Computed values

Ca₆O₅F (C2/m)
functional: r2SCAN
elastic constant (C44): 77.0 GPa
elastic constant (C55): 77.1 GPa
elastic constant (C66): 71.6 GPa
elastic constant (C15): -6.3 GPa
elastic constant (C25): 8.3 GPa
elastic constant (C35): 0.9 GPa

LuNiGe2 (Immm)
functional: r2SCAN
elastic constant (C11): 197 GPa
elastic constant (C12): 55.6 GPa
elastic constant (C13): 94.4 GPa
elastic constant (C22): 254 GPa
elastic constant (C23): 59.0 GPa
elastic constant (C33): 187 GPa

Ag2ZnSnS4 (I-4)
functional: r2SCAN
elastic constant (C11): 77.5 GPa
elastic constant (C12): 55.8 GPa
elastic constant (C13): 54.3 GPa
elastic constant (C33): 71.2 GPa
elastic constant (C44): 22.1 GPa
elastic constant (C66): 27.6 GPa

Mg8Ga2Sn (C2/m)
functional: r2SCAN
elastic constant (C44): 20.9 GPa
elastic constant (C55): 14.6 GPa
elastic constant (C66): 20.3 GPa
elastic constant (C15): -12.0 GPa
elastic constant (C25): 3.9 GPa
elastic constant (C35): -4.0 GPa

C12H10CdN2O8 (P2/c)
functional: r2SCAN+rVV10
elastic constant (C46): -0.2 GPa

high-temperature clinoenstatite (MgSiO3) (C2/c)
functional: r2SCAN
elastic constant (C44): 83.2 GPa
elastic constant (C55): 80.6 GPa
elastic constant (C66): 69.3 GPa
elastic constant (C15): 33.6 GPa
elastic constant (C25): 3.0 GPa
elastic constant (C35): -2.0 GPa

Ca₂VF₈ (C2/m)
functional: r2SCAN+U
elastic constant (C11): 142 GPa
elastic constant (C12): 24.1 GPa
elastic constant (C13): 62.0 GPa
elastic constant (C22): 146 GPa
elastic constant (C23): 40.1 GPa
elastic constant (C33): 142 GPa

Mg₂Ag (I4/mmm)
functional: r2SCAN
elastic constant (C11): 80.3 GPa
elastic constant (C12): 50.6 GPa
elastic constant (C13): 47.5 GPa
elastic constant (C33): 57.6 GPa
elastic constant (C44): 57.5 GPa
elastic constant (C66): 55.6 GPa

Mg₂ZnRuO₆ (R3)
functional: r2SCAN
elastic constant (C11): 247 GPa
elastic constant (C12): 127 GPa
elastic constant (C13): 82.6 GPa
elastic constant (C33): 225 GPa
elastic constant (C44): 45.6 GPa
elastic constant (C14): 26.9 GPa

Cu₃TiO₄ (P2₁/c)
functional: r2SCAN+U
elastic constant (C11): 186 GPa
elastic constant (C12): 102 GPa
elastic constant (C13): 94.4 GPa
elastic constant (C22): 434 GPa
elastic constant (C23): 141 GPa
elastic constant (C33): 169 GPa

Ag₂ZnSiTe₄ (I4̄)
functional: r2SCAN+rVV10
elastic constant (C11): 66.9 GPa
elastic constant (C12): 41.9 GPa
elastic constant (C13): 43.6 GPa
elastic constant (C33): 59.9 GPa
elastic constant (C44): 22.9 GPa
elastic constant (C66): 23.6 GPa

CaY₂AlO (P4/mmm)
functional: r2SCAN
elastic constant (C11): 159 GPa
elastic constant (C12): 49.8 GPa
elastic constant (C13): 38.0 GPa
elastic constant (C33): 139 GPa
elastic constant (C44): 59.3 GPa
elastic constant (C66): 58.8 GPa

MgZr5Ru6 (Immm)
functional: r2SCAN
elastic constant (C44): 72.5 GPa
elastic constant (C55): 116 GPa
elastic constant (C66): 73.2 GPa

C₂₂H₂₆N₄O₄ (P1̄)
functional: r2SCAN+rVV10
elastic constant (C45): -5.4 GPa
elastic constant (C46): -0.7 GPa
elastic constant (C56): 2.1 GPa

BaSr₅Ca₂ (Pbam)
functional: r2SCAN
elastic constant (C11): 22.8 GPa
elastic constant (C12): 3.0 GPa
elastic constant (C13): 11.2 GPa
elastic constant (C22): 22.1 GPa
elastic constant (C23): 10.4 GPa
elastic constant (C33): 14.7 GPa

Mg3Ga2 (P4/mbm)
functional: r2SCAN
elastic constant (C11): 85.3 GPa
elastic constant (C12): 38.3 GPa
elastic constant (C13): 43.3 GPa
elastic constant (C33): 56.3 GPa
elastic constant (C44): 28.4 GPa
elastic constant (C66): 40.9 GPa

GeSb (C2/m)
functional: r2SCAN+rVV10
elastic constant (C11): 43.5 GPa
elastic constant (C12): 36.7 GPa
elastic constant (C13): 8.9 GPa
elastic constant (C22): 105 GPa
elastic constant (C23): 11.9 GPa
elastic constant (C33): 95.8 GPa

Ba₂Al₆O₁₁ (Pnnm)
functional: r2SCAN
elastic constant (C11): 225 GPa
elastic constant (C12): 77.5 GPa
elastic constant (C13): 79.9 GPa
elastic constant (C22): 208 GPa
elastic constant (C23): 66.8 GPa
elastic constant (C33): 262 GPa

Mg₆SeS₅ (C2/m)
functional: r2SCAN
elastic constant (C44): 53.5 GPa
elastic constant (C55): 53.6 GPa
elastic constant (C66): 55.5 GPa
elastic constant (C15): 3.1 GPa
elastic constant (C25): -3.2 GPa
elastic constant (C35): 0.0 GPa

Ca₂TiPt₄Ga₃ (P4̄m2)
functional: r2SCAN
elastic constant (C11): 142 GPa
elastic constant (C12): 105 GPa
elastic constant (C13): 102 GPa
elastic constant (C33): 195 GPa
elastic constant (C44): 44.8 GPa
elastic constant (C66): 58.8 GPa

Ba2MgIr2Ga (Ibam)
functional: r2SCAN
elastic constant (C11): 68.3 GPa
elastic constant (C12): 31.6 GPa
elastic constant (C13): 32.5 GPa
elastic constant (C22): 34.9 GPa
elastic constant (C23): 33.0 GPa
elastic constant (C33): 66.1 GPa

LaMgAl (P6̄2m)
functional: r2SCAN
elastic constant (C11): 82.2 GPa
elastic constant (C12): 25.5 GPa
elastic constant (C13): 34.3 GPa
elastic constant (C33): 89.8 GPa
elastic constant (C44): 49.9 GPa

Ni₈Au (I4/mmm)
functional: r2SCAN
elastic constant (C11): 335 GPa
elastic constant (C12): 114 GPa
elastic constant (C13): 167 GPa
elastic constant (C33): 286 GPa
elastic constant (C44): 117 GPa
elastic constant (C66): 61.0 GPa

C₃₄H₂₀F₄O₂ (P1̄)
functional: r2SCAN+rVV10
elastic constant (C11): 27.1 GPa
elastic constant (C12): 11.6 GPa
elastic constant (C13): 11.3 GPa
elastic constant (C22): 20.3 GPa
elastic constant (C23): 9.8 GPa
elastic constant (C33): 24.9 GPa

Zr(BH₄)₄ (P4̄3m)
functional: r2SCAN+rVV10
elastic constant (C11): 17.3 GPa
elastic constant (C12): 3.5 GPa
elastic constant (C44): 4.1 GPa

CaAuInGa (Amm2)
functional: r2SCAN
elastic constant (C44): 30.0 GPa
elastic constant (C55): 41.9 GPa
elastic constant (C66): 57.2 GPa

AgCrSe₂ (R3̄m)
functional: r2SCAN
elastic constant (C11): 88.2 GPa
elastic constant (C12): 28.3 GPa
elastic constant (C13): 42.1 GPa
elastic constant (C33): 216 GPa
elastic constant (C44): 2.6 GPa
elastic constant (C14): 2.0 GPa

Bi₂O₃ (P4̄2₁c)
functional: r2SCAN
elastic constant (C11): 74.0 GPa
elastic constant (C12): 18.1 GPa
elastic constant (C13): 13.8 GPa
elastic constant (C33): 74.9 GPa
elastic constant (C44): 30.9 GPa
elastic constant (C66): 31.0 GPa

Mg₆GaSn₂ (Immm)
functional: r2SCAN
elastic constant (C44): 33.7 GPa
elastic constant (C55): 25.6 GPa
elastic constant (C66): 33.7 GPa

La₂ScCrSe₆ (P2₁/c)
functional: r2SCAN
elastic constant (C44): 43.6 GPa
elastic constant (C55): 28.0 GPa
elastic constant (C66): 40.7 GPa
elastic constant (C15): 0.5 GPa
elastic constant (C25): 0.0 GPa
elastic constant (C35): -0.7 GPa

Fe(SeO₄)F (C2/c)
functional: r2SCAN+U
elastic constant (C46): -0.2 GPa

Ca₄Zn₃In (I4/mmm)
functional: r2SCAN
elastic constant (C11): 77.2 GPa
elastic constant (C12): 3.3 GPa
elastic constant (C13): 28.8 GPa
elastic constant (C33): 54.9 GPa
elastic constant (C44): 35.0 GPa
elastic constant (C66): 11.8 GPa